First-principles data

formula, space group, case, method, remark, result
aluminum nitride, -, "cerium substitutional on aluminum, charge +1", PBEsol (partly with r²SCAN force constants) + T-matrix, not checked against measurements; the defect's scattering is probably a little low; a weak resonance can come from the cell's size, ν_res for phonon scattering 2.4 THz
O⁺ + Pd + 2e⁻ channel in the electron ionization of gas-phase PdO, -, -, r²SCAN-D4//ωB97X-D3(BJ), not checked against measurements, thermodynamic threshold energy at 0 K 16.65 eV
cobalt, P63/mmc, "Mo_Co at the prismatic ⟨a⟩ edge dislocation, Burgers vector 1/3⟨11-20⟩, line along [0001], glide plane (1-100), one defect per 8.2 Å of line", RPBE, the same calculation in r2SCAN missed its lab check in other metals, binding energy to the dislocation (positive = attractive) 0.45 eV
S at the Σ27 (115)[1-10] symmetric tilt grain boundary in fcc Cu, -, 1.0 solute atoms per nm², RPBE, the same calculation in r2SCAN missed its lab check; may depend on the cell's size, "most negative segregation energy among the sites, from the most stable site in bulk Cu (negative = attractive) -0.27 eV"
intermediate in the addition reaction MoO2I2 + BH3 → MoH(O)(BH2O)I2 in the gas phase, -, "singlet, with both the old and the new bonds", ωB97M-V//ωB97X-D3(BJ), not checked against measurements, enthalpy relative to the separated reactants at 298 K -79.9 kJ mol⁻¹
damiaoite (In2Pt), -, r2SCAN structure, PBEsol, -, ⟨vF⟩ 11.7 ×10⁵ m/s
titanium nitride, Fm-3m, "open step along [11-2] on the N-terminated (111) surface, unreconstructed, one layer high, from the vicinal (375) surface with terraces 7.4 Å wide, second lowest-energy edge termination in PBEsol at midway chemical potentials, whose least coordinated atom is N with 2 neighbours, stoichiometric", PBEsol, such dipoles came out smaller than the few measured ones, dipole moment per step-edge period μ_step (positive for a work function decrease) 0.754 D
LuNi2B2C, I4/mmm, r2SCAN structure, r²SCAN+SOC + Boltzmann transport with a constant mean free path, the same calculation in r2SCAN missed its lab check, apparent Hall density at T = 295 K based on the magnitude of the average RH 2.55 ×10²² cm⁻³; μH/λ at 295 K (mean free path λ in nm) 2.46 cm²/(V s)
the aqueous cleavage of the Si-O bond of Si(OSiH3)2(SiH3)-OSiH3 (a cluster model of silicon's native oxide) by water (helped by H3PO4), -, "3 further explicit waters, etchant at 1 mol/L, an alternative to the lowest path found, associative path", LC-ωPBE-D3(BJ)/SMD//B3LYP-D4, this method missed its lab check, "overall free-energy barrier ΔG‡ (25 °C, largest climb from the reactants or any earlier minimum) 94.1 kJ mol⁻¹"
rutile-phase TiO2 with 1 substitutional Hf on the Ti sublattice per 8-formula-unit supercell, -, "(110) film at +2% biaxial strain, space group Cm, the ideal rutile cell's axes a ≤ b, single domain at 0 K and fixed strain", PBEsol, "the same calculation in r2SCAN+rVV10 missed its lab check; functionals disagree on whether it's polar; for one orientation of the dopants; the cell is polar, so this may be a frozen ferroelectric's response; undoped rutile TiO2 comes out much too soft", average static dielectric constant 159; static relative permittivity along the film normal 95.9; εa(0) 102; b-axis static k value 102; c-axis static dielectric constant 274
gaseous Rh(SiH3)(CO)2, -, name: dicarbonyl(silyl)rhodium, binary-encounter-Bethe (BEB) theory on Hartree-Fock orbitals with an ωB97M-V threshold, not checked against measurements; Hartree-Fock's electronic state may differ from DFT's, electron-impact ionisation rate coefficient for Maxwellian electrons at kT = 2 eV 5.5e-16 m³/s; electron-impact ionisation rate coefficient for Maxwellian electrons at kT = 3 eV 3.7e-15 m³/s; electron-impact ionisation rate coefficient for Maxwellian electrons at kT = 5 eV 2.1e-14 m³/s; electron-impact ionisation rate coefficient for Maxwellian electrons at kT = 10 eV 1e-13 m³/s
"one Hf atom on free-standing monolayer 1T-SnS2 with two S vacancies, one in each face and as close as they can be", -, -, RPBE on r²SCAN+rVV10 geometries, not checked against measurements; a trap on the path costs more to leave, out-of-plane migration barrier through the layer from the landing site 1.30 eV
SiH3SiH2 adsorbed on Si-terminated CoSi2(111) precovered with 5.4 SiCl per nm², -, 1.12 nm² cell, optB88-vdW//rev-vdW-DF2, the same calculation in rev-vdW-DF2 missed its lab check on clean surfaces; a bond is so stretched that an adsorbate may be little more than its pieces, adsorption energy penalty vs. the clean surface (positive = weaker binding) 0.25 eV
gaseous HfS2⁺, -, "doublet, cation of: hafnium disulfide", ωB97X-D3(BJ), -, Hf Hirshfeld charge 1.12 e; Hirshfeld net atomic charge on each sulfur -0.06 e; spin population (Hirshfeld) of the hafnium atom -0.07; Hirshfeld spin population on each S atom 0.53
HZO, Pc, "rhodium substitutional on hafnium, polar orthorhombic phase, Hf and Zr in alternate (001) planes, charge -3, atom: Zr with 7 O at 2.07 to 2.32 Å and 1 Rh at 2.74 Å, 2.7 Å from the defect", PBEsol ΔSCF on r²SCAN geometries, "such values missed their lab check, which had only other elements", Zr 3d BE shift vs. pristine crystal -0.82 eV
oxygen vacancy in amorphous In–Zn–O (In:Zn = 5:1), -, 174-atom sample no. 1, HSE06, a learned potential made the glass; not checked against measurements; the RPA puts such levels lower in energy, "E_CBM − ε(+2/0), each charge state in its own ground-state site -0.42 eV"
Si–N bond cleavage in the silicon oxynitride cluster model Si(OSiH3)2(NH2)-NHSiH3 by F⁻ in aqueous solution, -, "3 further explicit waters, etchant at 1 mol/L, associative path", ωB97M-V/C-PCM//B3LYP-D4, this method missed its lab check; ωB97M-V's Si-N barriers are far below those from measured etch rates, "overall free-energy barrier ΔG‡ (25 °C, largest climb from the reactants or any earlier minimum) 86.6 kJ mol⁻¹; base-10 logarithm of the per-bond Eyring rate in s⁻¹ at 25 °C and an etchant concentration of 1 mol L⁻¹ -2.4"
wurtzite GaN, P63mc, "Al on Ga's site next to a vacancy of Ga, in the lowest form on its migration path", r²SCAN, a rival form or path lies close; not checked against measurements, "lowest principal value of the force dipole tensor at defect charge q = -3, Fermi level at the top of the valence band (positive when it dilates the crystal) 0.5 eV; middle of the three eigenvalues of the elastic dipole P, charge state q = -3, Fermi level pinned at the VBM, P > 0 for expansion 0.7 eV; most positive principal value of the elastic dipole tensor for charge state -3, Fermi level pinned at the VBM (positive for an expansive defect) 7.1 eV"
substitutional F at the Sc site 4.9 Å below the Al/Sc-terminated Al3Sc(111) surface, -, F relaxes off the site, rev-vdW-DF2, -, Δz of F from the topmost clean-surface atoms (positive outward) -5.42 Å; Δr(F) relative to the lattice site 1.60 Å; nearest F–Al separation 1.95 Å; net charge on fluorine (Bader partitioning) -1.09 e; greatest distance moved by a host atom 0.19 Å
an adatom of Ni on free-standing monolayer GaSe, -, -, dielectric-dependent range-separated hybrid r²SCAN, the same atoms are lower as another defect; such values missed their lab check, (+1/0) donor level above the valence band 1.72 eV; (+1/0) donor level below the conduction band 2.02 eV; charge-state transition energy E(+1/0) on the absolute vacuum scale -5.07 eV; (0/−1) acceptor level above the valence band 2.67 eV; (0/−1) acceptor level below the conduction band 1.07 eV; charge-state transition energy E(0/-1) on the absolute vacuum scale -4.13 eV
interstitial H near the interface of amorphous SiO2 on amorphous InGaZnO4 (model 2), -, "2.0 Å into the amorphous SiO2 from interface 2, bonded to 1 O at charge +1, bonded to 1 Ga + 1 In at charge -1", TASK, one site in one model; one charge is only metastable; its depth differs with its charge; the same calculation in HSE06 missed its lab check, thermodynamic charge-state transition energy (+1/-1) measured from the valence band top of amorphous InGaZnO4 2.53 eV
"hydroxylated hexagonal La2O3(0001), with 10.0 OH per nm²", -, "O atom (in CH3O3S; bonded to S, and to 2 La of the surface; accepting an H bond from O) of the adsorbed product of the step OH* + MeSO3H → O3SMe* + H2O, coverage 0.83 per nm²", r²SCAN ΔSCF on r²SCAN+rVV10 geometries, "its lab check passed, but had no case like this; one of several forms of this termination; the surface is metastable, as it has a lower form; the substrate's O line converged slowly; the product may have lower forms", "O 1s CLS in the initial-state approximation, relative to the substrate peak 2.60 eV"
β-silicon nitride, P63/m, "defect pair of an interstitial oxygen atom and an interstitial hydrogen atom, charge 0, spin 1/2, about C1 symmetry, nucleus: Si with 4 N at 1.72 to 1.74 Å, 3.04 Å from the atom with the most spin", r²SCAN on HSE06 geometries, this charge is never the stable one, N↑ − N↓ in the atom's Voronoi cell 0.000 electrons
SiCl2 adsorbed on bare Rh(111), -, "coverage 1.01 per nm², intact", r²SCAN+rVV10, "at best metastable, as a reacted form is lower in r2SCAN+rVV10", "surface preparation energy (distortion to the adsorption geometry) 0.13 eV; adsorbate distortion energy 0.06 eV; interaction energy (E_int) of the distorted fragments, adsorbate and surface -4.16 eV; nonlocal vdW term of the adsorption energy -0.42 eV; ΔZPE_ads 0.04 eV; maximum harmonic frequency of the adsorbate 581 cm-1"